Computed values

* non-crystalline ZnSnO3, reaction Sn-O + NH3 → Sn-NH2 + H-O of one molecule with one Sn-O bond, at one 1.96 Å bond picked for a low transition state, with the attacked Sn bonded to 5 O, and the leaving O to 1 Sn and 2 Zn at angles of 110° and 112° to the bond: r²SCAN on r²SCAN+rVV10 geometries (remark: the same calculation in r2SCAN+rVV10 missed its lab check on reaction energies; a learned potential made the glass; other bonds change too; the search is unsure in glasses with a metal; the attacked bond doesn't fully break; includes a lasting rearrangement of the glass) reaction energy (from the free gas and the empty glass, negative if favourable) 0.70 eV
* protonolysis reaction BBr3(g) + CH3SH(g) → BBr2SCH3(g) + HBr(g): transition-state theory with Eckart tunneling on PW6B95-D3(BJ)//ωB97X-D3(BJ) (remark: the same calculation in ωB97M-V missed its lab check on rates) log10 of the rate constant in cm³ molecule⁻¹ s⁻¹ (100 °C, high-pressure limit) -20.1, log10 of the rate constant in cm³ molecule⁻¹ s⁻¹ (200 °C, high-pressure limit) -18.9, log10 of the rate constant in cm³ molecule⁻¹ s⁻¹ (300 °C, high-pressure limit) -18.0, log10 of the rate constant in cm³ molecule⁻¹ s⁻¹ (400 °C, high-pressure limit) -17.4
* dangling bond on an N atom bonded to two Si, near the Si3N4–Si(001) interface, 1.6 Å into the amorphous Si3N4 from interface 1, total charge 0, reaction: N-H → bare N + H in a nearby bond: HSE06 + transition-state theory with a kT/h prefactor (remark: one path at one site in one model; the bonds that change differ from those named; not checked against measurements) log10 of the zero-point-corrected forward rate per second (at 125 °C) -14.9, log10 of the zero-point-corrected forward rate per second (at 400 °C) -3.3
* 2H-WS2 (P63/mmc) with Te on 6.25% of the S sites (2.3×10²¹ cm⁻³), bulk layered crystal, periodic array of neutral dopants, at the undoped r2SCAN+rVV10 lattice, no spin-orbit coupling: TASK on r²SCAN+rVV10 geometries (remark: not checked against measurements) shift on doping of the lowest level into which the conduction band edge splits -0.114 eV, spectral weight of the lowest level into which the conduction band edge splits 47 %, shift on doping of the second-lowest level into which the conduction band edge splits -0.019 eV, spectral weight of the second-lowest level into which the conduction band edge splits 47 %
* HCOOH* dissociating to COOH* + H* on Ru(0001) at 3.1 Me-amd/nm², 1.59 nm² cell, Me-amd: N,N'-dimethylacetamidinate: rev-vdW-DF2 C-H distance in the transition state (breaking bond) 1.35 Å, magnitude of the transition state's imaginary frequency (rigid slab) 202 cm-1, net Bader charge on the adsorbate in the transition state -0.61 e, zero-point correction to the forward barrier -0.11 eV
* bare CoSi2(111), ending in a Si-Co-Si trilayer, ordered monolayer of the carboxylic acid C5H10O2 (R-COOH → RCOO* + ½ H2, R = butyl): r²SCAN+rVV10 on rev-vdW-DF2 geometries (remark: this kind of calculation missed its lab check; at one density or more, includes a rearrangement of the surface) packing density with the lowest energy per molecule (out of 3.28, 4.1 and 5.47) 4.10 molecules/nm²
* aluminium nitride, Li–Ca complex (Li_Al–Ca_Al), in its lowest form at each charge: DD-r²SCAN (remark: not checked against measurements) relaxation volume (charge 0) 13.7 Å³, slope of the formation energy with tensile biaxial strain in the (001) plane (charge 0) -254 meV/%, slope of the formation energy with tensile strain under uniaxial stress along [100] (charge 0, minimum over orientations) -165 meV/%, slope of the formation energy with tensile strain under uniaxial stress along [100] (charge 0, maximum over orientations) 35 meV/%
* the gas-phase ion-pair formation e⁻ + Zr(OMe)4(PH3) → Zr(OMe)4⁻ + PH3⁺ + e⁻: PBE0-D3(BJ)//ωB97X-D3(BJ) (remark: not checked against measurements) thermochemical threshold energy at 0 K 10.32 eV
* reconstructed β-Si3N4(0001) surface, free of adsorbates, one impact of a neutral 50 eV Ar atom, incident at 30° from the normal, on a line that passes 0.99 Å from N 1.7 Å below the top and 1.98 Å from Si 1.9 Å below the top, slab at 0 K: r²SCAN molecular dynamics (remark: not checked against measurements; one trajectory, not a mean) number of the slab's bonds left broken 0.00
* elemental rhodium (space group No. 225), randomly placed Sn atoms on Rh sites, 12.0 per 100 lattice sites: DFT-PBEsol shortest distance from Sn to the nearest Sn 2.81 Å, shortest distance from Sn to the nearest Rh 2.60 Å, shortest distance from Rh to the nearest Rh 2.59 Å
* gas-phase dissociative ionization e⁻ + TeCl(OSiMe3) → TeCl + OSiMe3⁺ (rearranged) + 2 e⁻: r²SCAN-D4//ωB97X-D3(BJ) (remark: not checked against measurements) thermochemical threshold energy at 0 K 8.82 eV
* Ni3Si (space group Pm-3m), Ti migration by the interstitial mechanism: DFT-r2SCAN (remark: not checked against measurements) migration barrier (in all three dimensions) 1.52 eV, solution energy at the highest saddle (against bulk Ti) 4.71 eV, energy of the true interstitial above the lowest form, where it takes a host atom's site 1.39 eV, migration barrier as a true interstitial, never resting on a host atom's site 1.65 eV
* clean Mo(110), reaction Ti(NMe2)3* → Ti(NMe2)2* + NMe2* (further dissociation; following Ti(NMe2)4 → Ti(NMe2)3* + NMe2*; the grafted Ti is bonded to four Mo of the surface), 1.12 nm² cell: r²SCAN+rVV10 Ti-N distance at the transition state (a bond that the reaction breaks) 2.77 Å, lower bound on the transition state's imaginary frequency 38 cm-1
* CHCHCC* dissociating to C2H2* + C2* on Al/Cu-terminated η2 CuAl(001) in the b < c < a axis convention: rev-vdW-DF2 (remark: this method missed its lab check) activation barrier from the adsorbed reactant 1.08 eV
* S-doped Ge (Fd-3m, 3.12 at.% substitutional S, 1.4×10²¹ cm⁻³), periodic array of neutral dopants, at the undoped r2SCAN lattice, site symmetry -43m: DFT-r2SCAN (remark: not checked against measurements) mean nearest-neighbor distance of S 2.533 Å, displacement of S from the lattice site 0.00 Å, mean nearest-neighbor distance of the replaced atom in the undoped host 2.458 Å
* amorphous In-Ga-Zn oxide (In:Ga:Zn = 2:1:3), O atom (bonded to 1 Ga and 3 Zn at 1.94 to 2.24 Å), defect-free, quenched sample 5: LAK on r²SCAN geometries (remark: such values missed their lab check; a learned potential made the glass) quadrupole coupling C_Q of ¹⁷O 2.53 MHz
* La-doped HfO2/SiO2/Si(001), model's 6 Hf atoms bonded to seven O in the amorphous HfO2 in a stack: PBEsol on HSE06 geometries (remark: atoms' shifts narrowly missed their lab check; one small model of the interface; the frozen core made Hf's shifts 21% too large in test molecules) mean initial-state Hf 4f binding-energy shift (relative to the mean line inside the amorphous HfO2) 0.10 eV, lowest initial-state Hf 4f binding-energy shift (relative to the mean line inside the amorphous HfO2) -0.18 eV, highest initial-state Hf 4f binding-energy shift (relative to the mean line inside the amorphous HfO2) 0.37 eV
* O_i near the SiO2/4H-SiC interface, polar (0001) and (000-1) faces, 3.9 Å into the amorphous SiO2 from interface 2, the C face, (000-1), of 4H-SiC against SiO2, bonded to 2 Si at charge 0, bonded to 2 Si at charge -2: DFT-HSE06 (remark: one site in one model; its rebonding leaves an atom further out short of a bond; the defect moves or rebonds away from this site; this method missed its lab check) transition level above valence band of 4H-SiC (0/-1) 0.27 eV, transition level below conduction band of 4H-SiC (0/-1) 2.86 eV, transition level above valence band of amorphous SiO2 (0/-1) 2.41 eV, transition level below conduction band of amorphous SiO2 (0/-1) 5.06 eV
* amorphous oxide with a metal composition of In:Ga:Zn = 5:1:3, O atom (bonded to 3 In and 1 Zn; 2.74 Å from the defect) at an O vacancy holding one H (charge -1; as H on metal; the missing O was bonded to 1 In, 1 Ga and 1 Zn; nearest metals Zn at 1.5 Å, In at 2.1 Å, Ga at 2.5 Å, Zn at 3.3 Å and Zn at 3.4 Å): HSE06 on r²SCAN geometries (remark: such values missed their lab check; a learned potential made the glass; it may ionize in a larger cell; metals trap two of the electrons, and in HSE06 such forms are almost never as stable as charge +1) quadrupole coupling C_Q of ¹⁷O 2.08 MHz
* non-crystalline In-Zn oxide of metal composition In:Zn = 2:1, O atom (bonded to 3 In and 1 Zn; 3.05 Å from the defect) at an O vacancy holding one H (charge -1; as H on metal; the missing O was bonded to 3 In; nearest metals In at 1.7 Å, In at 1.9 Å, In at 2.2 Å, In at 3.3 Å and In at 3.7 Å): DFT-r2SCAN (remark: such values missed their lab check; a learned potential made the glass; it may ionize in a larger cell; metals trap two of the electrons, and in HSE06 such forms are almost never as stable as charge +1; the sign means little, as η is near 1) quadrupole coupling C_Q of ¹⁷O 0.99 MHz, field-gradient asymmetry η 0.90
* SiH3SiH2SiH2 adsorbed on Si-terminated tetragonal MoSi2(112) precovered with 3.6 (Cp) per nm², 1.65 nm² cell: rev-vdW-DF2 (remark: this method missed its lab check on clean surfaces; the layer rearranges into a higher form than its reference, and a lower one may exist; the search may have missed a lower arrangement of the layer) formation energy (against SiH4(g) and H2(g)) -0.07 eV
* non-crystalline As2Se3, reaction As-Se + H2 → As-H + H-Se of one molecule with one As-Se bond, at one 2.45 Å bond picked as typical, with the attacked As bonded to 3 Se, and the leaving Se to 2 As at an angle of 85° to the bond: rev-vdW-DF2 on r²SCAN+rVV10 geometries (remark: the same calculation in r2SCAN+rVV10 missed its lab check on reaction energies; a learned potential made the glass) reaction energy (from the free gas and the empty glass, negative if favourable) 0.44 eV
* aqueous cleavage of the Ge-S bond of Ge(OH)3-SGeH3 (a cluster model of sulfur-passivated germanium) by HF, 3 further explicit waters, etchant at 1 mol/L, associative path: LC-ωPBE-D3(BJ)/SMD//B3LYP-D4 (remark: this method missed its lab check; the change with temperature is unreliable) log10 of the Eyring rate per bond in s⁻¹ (80 °C, 1 mol/L of etchant) 0.9
* rhombohedral perovskite lanthanum aluminium oxide, Sb on the Al site, charge 0: DFT-r2SCAN (remark: such values missed their lab check) initial-state O 1s binding-energy shift from the perfect crystal (mean over 3 atoms 2.1 Å from the defect's centre) 0.36 eV, initial-state O 1s binding-energy shift from the perfect crystal (mean over 3 atoms 2.2 Å from the defect's centre) -0.34 eV
* otherwise H-covered Si(110), band of the bend of SiH bonded to three Si (8 modes per cell) at the reacting site after the step GaCl3(g) → GaCl2* + Cl* (at two bonded surface atoms (bare Si and bare Si)), 1.3 nm² cell: r²SCAN+rVV10 (remark: not checked against measurements; the product may have lower forms) infrared intensity (per cell, field normal to the surface) 3.8 km/mol
* the aqueous cleavage of the Si-N bond of Si(NHSiH3)2(OH)-NHSiH3 (a cluster model of silicon nitride) by H2O2 (keeping its O-O bond), 3 further explicit waters, etchant at 1 mol/L, associative path: LC-ωPBE-D3(BJ)/SMD//B3LYP-D4 (remark: this method missed its lab check; the change with temperature is unreliable; ωB97M-V's Si-N barriers are far below those from measured etch rates) log10 of the Eyring rate per bond in s⁻¹ (80 °C, 1 mol/L of etchant) -3.2
* reactant complex of the gas-phase abstraction Sc(Me-amd)3 + CH3 → Sc(CH3NC(CH3)NCH2)(Me-amd)2 + CH4, doublet; Me-amd: N,N'-dimethylacetamidinate: r²SCAN-D4//ωB97X-D3(BJ) (remark: not checked against measurements) enthalpy at 298 K relative to the separated reactants -8.2 kJ/mol
* NH-decorated O vacancy near the interface of orthorhombic Hf0.5Zr0.5O2(100) on an amorphous Al2O3 layer, 0.7 Å into the amorphous Al2O3 from interface 1: DFT-r2SCAN (remark: one site in one model; the same calculation in HSE06 missed its lab check) transition level above valence band of orthorhombic Hf0.5Zr0.5O2 (+2/+1) 0.76 eV, transition level above valence band of orthorhombic Hf0.5Zr0.5O2 (+1/0) 1.34 eV
* bare anatase TiO2(101), surface Ti atom (bonded to 5 O, and to O of the adsorbate; 0.9 Å below the adsorbate-free surface's top heavy atom; one of 2 alike) beside intact adsorbed Mo(CO)6, coverage 0.86 per nm²: r²SCAN on r²SCAN+rVV10 geometries Bader charge of Ti (ground state) 2.27 e
* SiO2 on Si0.75Ge0.25(001) strained to Si, Si dangling bond (backed by two Si and one Ge, a model of the Pb1 centre) with added Br near the interface, 1.0 Å into the Si0.75Ge0.25 from interface 1: HISS (remark: one site in one model; the site was built around H, so may be tight; a lower structure may be missing; its depth differs with its charge; not checked against measurements) passivation reaction energy (negative if exothermic) exchanging atoms with Br2 molecules (Fermi level at mid-gap of Si0.75Ge0.25) -1.17 eV, passivation reaction energy (negative if exothermic) from HBr, releasing 1/2 H2 (Fermi level at mid-gap of Si0.75Ge0.25) -0.60 eV
* stack of α-In2Se3 (fourfold side down), α-In2Se3 (fourfold side up) and α-In2Se3 (fourfold side down) (bottom to top) in AbBcA CbAaC BcCaB stacking, sites lettered from the bottom, anions in capitals: rev-vdW-DF2 (remark: not checked against measurements; sensitive to the choice of valence shells) interlayer binding energy (per interface) 16.49 meV/Å²
* MgF2 (110) surface, ligand transfer F* + AlCl(CH3)2 → CH3* + AlFCl(CH3), which hands CH3 to a top Mg atom (originally bonded to 5 F; already with 1 CH3 in place of as many F), 1.58 nm² cell: r²SCAN+rVV10 (remark: this method missed its lab check on barriers; no saddle was found; the ligand ends on another atom) activation barrier (from the adsorbed state) 3.02 eV